compound  space group  system  theory  remark  result
substitutional Ni on the Si sublattice at the Σ5 (310)[001] symmetric tilt boundary in fluorite CoSi₂  -  solute concentration per unit boundary area: 1.12 nm⁻²  GGA-PBEsol  not checked against measurements; a lower structure may exist  segregation energy relative to the equivalent site in bulk CoSi₂ (negative if bound), most stable site -1.44 eV
5-atom Pd cluster on the bare TaC(100) surface  -  putative global minimum, unreacted with the surface  r2SCAN+rVV10  this method missed its lab check  binding energy per atom relative to isolated adatoms (positive = bound) 0.51 eV; adatom detachment energy (one atom, final state an isolated adatom) 0.58 eV; per-atom atomisation energy of the adsorbed cluster into gas-phase atoms, leaving the clean slab 4.14 eV; E_frag (3 + 2 atoms, fragments adsorbed) 0.82 eV
SiO₂/4H-SiC (polar faces)  -  Si atom (bonded to 4 C at 1.79 to 1.90 Å; bonded to the added C; 5.8 Å into the 4H-SiC from the interface at the Si face (0001) of 4H-SiC) at interstitial C (charge 0; spin moment 2 μB; 6.8 Å into the 4H-SiC from the interface at the Si face (0001) of 4H-SiC) in a stack  r2SCAN ΔSCF on HSE06 geometries  atoms' shifts narrowly missed their lab check; one small model of the interface; the mean of any spin-split line; the frozen core made Si's shifts 12% too large in test molecules  Si 2p core-level shift relative to the same atom in the defect-free structure -0.25 eV
wurtzite AlN  P63mc  Pd on Al's site, net spin 2 μB at charge +1 and 3 μB at charge 0  DD-r2SCAN  such values missed their lab check  PL band width W(0 K) for electron capture by the +1 state 0.49 eV; PL FWHM (0 K, hole capture, initial charge 0) 0.45 eV
cubic hafnium carbide (HfC)  No. 225  Cl trapped at a vacancy of Hf  PBEsol on rescaled r2SCAN geometries  not checked against measurements; the lone vacancy reconstructs, with host C displaced off the lattice sites  log₁₀(N_vac/N_host) for a trapped Cl fraction of 0.5 at T = 100 °C -84.0; log₁₀(N_vac/N_host) for a trapped Cl fraction of 0.5 at T = 400 °C -46.1; log₁₀(N_vac/N_host) for a trapped Cl fraction of 0.5 at T = 800 °C -28.5
V_O + 2F defect close to the orthorhombic HfO₂(100)/amorphous SiO₂ interface  -  in o-HfO₂, 0.7 Å away from interface 1  r2SCAN meta-GGA  one site in one model; includes a wider rearrangement of the stack; the same calculation in HSE06 missed its lab check  (+1/0) charge transition level above the VBM of orthorhombic HfO₂ 0.99 eV
H₂_ad on the Al₃Sc(111) facet terminated by both Al and Sc in the presence of 16.4 preadsorbed aluminum atoms per nm²  -  supercell area of 1.16 nm²  rev-vdW-DF2  this method missed its lab check on clean surfaces  adsorbate binding energy (negative = attractive) -0.06 eV
Ni(CO)₄* → Ni(CO)₃* + CO* on CO-precovered (6.4 nm⁻²) Al/Ni-terminated NiAl(110)  -  supercell area of 0.94 nm²  r2SCAN+rVV10//rev-vdW-DF2  the same calculation in rev-vdW-DF2 missed its lab check on clean surfaces' barriers; the clean surface was searched harder than the layer; it binds differently on the clean surface; the clean surface's value is doubtful  ETS(covered) − ETS(clean), both relative to the gas phase 1.89 eV
RuSi  Pm-3m  in shear on (123) along [-1-11], other stresses relaxed  r2SCAN meta-GGA  past the first instability in r2SCAN  minimum eigenvalue of the acoustic tensor at 17.5% shear strain 14.3 GPa
amorphous indium gallium zinc oxide with an atomic ratio of In:Ga:Zn = 5:1:6  -  In atom (bonded to 6 O; 2.72 Å from the defect) at interstitial H (charge -1; as a hydroxyl; nearest metals Zn at 2.4 Å, Zn at 2.4 Å, Zn at 2.4 Å, Ga at 2.6 Å and In at 2.7 Å)  r2SCAN meta-GGA  such values missed their lab check, which had only other elements; a learned potential made the glass; it may ionize in a larger cell; metals trap two of the electrons, and in HSE06 such forms are almost never as stable as charge +1; includes a lasting rearrangement of the glass; the sign means little, as η is near 1  ¹¹⁵In quadrupolar coupling constant C_Q -167 MHz; ηQ 0.95
amorphous indium gallium zinc oxide with an atomic ratio of In:Ga:Zn = 1:4:1  -  O atom (bonded to 1 In, 2 Ga and 1 Zn at 1.92 to 2.28 Å), pristine structure from quench run 7  HSE06 on r2SCAN geometries  such values missed their lab check; a learned potential made the glass; the sign means little, as η is near 1  ¹⁷O quadrupole coupling constant (C_Q) -2.39 MHz
the aqueous cleavage of the Si-O bond of Si(OSiH3)3-OSiH3 (a cluster model of SiO2) by two HF  -  3 further explicit waters, etchant at 1 mol/L, its parts already together, associative path  PBE0-D3(BJ)/SMD//B3LYP-D4  this method missed its lab check; the change with temperature is unreliable  lg(k/s⁻¹) per bond from Eyring theory at 80 °C and c(preassociated etchant) = 1 mol/L -0.2
vacant N site near the interface of Si₃N₄ on both polar faces of GaN  -  3.7 Å into amorphous Si₃N₄ from interface 2 (N face, (000-1), of GaN), site bonded to 3 Si  TASK  one site in one model; includes a wider rearrangement of the stack; not converged with the cell's size; the same calculation in HSE06 missed its lab check  Hubbard U of the defect level, U_eff, with q = +2 as the middle charge state -0.16 eV
rearranged form of amorphous InGaZnO4 with OH, then modified (added HF: 3.4 per nm²)  -  recoil ejection of ZnF from the surface, kick along the outward normal to the group ZnF as a whole with ligands that it shared with its neighbours, which has 3 Zn-O and 1 F-Zn bonds to the surface and whose Zn lies 1.29 Å below the highest atom, 1.16 nm² cell at 0 K  r2SCAN meta-GGA  a learned potential made the glass  mean Zn-O bond length between it and the substrate before the kick 1.95 Å; fluorine–zinc bond length to the surface before the kick 2.14 Å; Zn-F bond distance internal to the group, pre-kick 1.94 Å; Σq_Bader of the group before the kick 0.57 e; net Bader charge of the kicked zinc atom prior to recoil 1.34 e; mean partial charge from Bader analysis on the oxygen attached to it before momentum transfer -1.30 e
outward diffusion of O at the TiN(100) surface  -  most weakly bound atom of a 5.6 atoms/nm² O adlayer (4 per cell), the rest remaining adsorbed, from its most stable site at a depth of 2.15–4.3 Å to its most stable subsurface site within 2.15 Å of the surface  BEEF-vdW on rescaled rev-vdW-DF2 geometries  not checked against measurements; metastable, as a structure with a displaced host atom lies over 1 eV lower; the saddle leads to a state with a displaced host atom; not the effective barrier, as the route passes a lower minimum that would trap the atom  transition-state energy relative to the initial state, excluding zero-point energy 1.20 eV
HZO (HfZrO₄)  No. 7  Hf-site Sc (ScHf), polar orthorhombic phase, Hf and Zr in alternate (001) planes, charge +1, spin 1, about C1 symmetry, nucleus: O with 2 Zr at 2.06 to 2.14 Å and 1 Hf at 2.15 Å, 2.68 Å from the atom with the most spin  r2SCAN on HSE06 geometries  a lower, rearranged state exists; in a test radical the isotropic part was over 25% off the all-electron value  isotropic hyperfine interaction with the oxygen-17 nucleus -4.21 MHz; ¹⁷O anisotropic hfi parameter (A∥ − a)/2 -5.20 MHz
a single Co adatom on Rh(110)  -  -  transition-state theory on r2SCAN+rVV10 with PBEsol's prefactor  this method missed its lab check on barriers; the slab's magnetism may be an artefact  per-path rate constant for hopping in the lowest-barrier direction at 25 °C 69000 s⁻¹; per-path rate constant for hopping in the lowest-barrier direction at 100 °C 2.2e+06 s⁻¹; per-path rate constant for hopping in the lowest-barrier direction at 250 °C 1.1e+08 s⁻¹; per-path rate constant for hopping in the lowest-barrier direction at 400 °C 1e+09 s⁻¹
m-hafnium oxide  -  Hf-site W next to Hf-site Si (WHf–SiHf), M_tot = 1 μ_B at q = +3, M_tot = 0 μ_B at q = +2  HSE06 hybrid DFT  the same atoms are lower as another defect; such energies were too low in their lab check  vertical luminescence energy for conduction-band electron capture, initial defect charge +3 3.99 eV
hexagonal tantalum disilicide (TaSi₂)  No. 180  C40-type, sheared along [0001] on the (11-20) plane, remaining stresses relaxed to zero  r2SCAN meta-GGA  -  separation of the neighboring silicon atoms pulled apart most when sheared to 21.9% strain 2.733 Å; separation of the neighboring silicon atoms pulled apart most when sheared to 22.8% strain 2.675 Å; separation of the neighboring silicon atoms pulled apart most when sheared to 24.5% strain 2.642 Å
MoCl4 adsorbed on Si-terminated tetragonal MoSi2(112) precovered with 6.5 CH3 per nm²  -  1.24 nm² cell  rev-vdW-DF2  the surface itself rearranges; the layer rearranges into a higher form than its reference, and a lower one may exist; the layer has a lower arrangement that the search missed; may include a further rebuilding of the surface  Bader charge on the adsorbate (net) -1.24 e; change in work function due to adsorption 0.86 eV; ω_max of the adsorbate (harmonic) 318 cm-1
hexagonal molybdenum phosphide (MoP)  No. 187  vacancy-mediated Ca diffusion, substitutional on the Mo site, paired with a Mo vacancy, chemical potentials limited by the elemental phases or spontaneous vacancy formation, competing compounds neglected  r2SCAN meta-GGA  this method missed its lab check; a structure wasn't relaxed in its final electronic state; diffusion in real samples may be far faster  Q with thermal equilibrium vacancies (Mo-rich limit) 6.02 eV; Q with thermal equilibrium vacancies (P-rich limit) 4.61 eV
reactant complex of the gas-phase abstraction Ir(EtCp)(CO)2 + H → Ir(cyclo[C(CH2CH2)CHCHCHCH])(CO)2 + H2  -  spin-1/2 state  ωB97X-D3(BJ)  -  entropy difference ΔS vs. free reactants (298 K, 1 bar) -95.8 J/(mol K); Ir–H bond length (additional bond between the reactants) 1.59 Å; Mayer bond order of the additional Ir–H bond between the two reactants 0.85; net Hirshfeld charge on the first reactant moiety 0.04 e; net spin population (α − β) on the first reactant moiety 1.00
zincblende gallium arsenide  No. 216  Ga-site Sn next to As-site O (SnGa–OAs), charge +1, spin 1/2, about C3v symmetry, nucleus: As with 4 Ga at 2.44 to 2.46 Å, 4.81 Å from the atom with the most spin, mean of 3 alike  HSE06 hybrid DFT  this charge is never the stable one  N↑ − N↓ in the atom's Voronoi cell 0.000 electrons
TS of the protolysis RuF₅(g) + HN(CH₃)₂(g) → Ru(N(CH₃)₂)F₄(g) + HF(g)  -  reaction path with spin multiplicity 2  ωB97X-D3(BJ)  spin-contaminated  imaginary-mode wavenumber (magnitude) 1408 cm-1; net Hirshfeld charge on the first reactant moiety -0.21 e; net spin population (α − β) on the first reactant moiety 1.20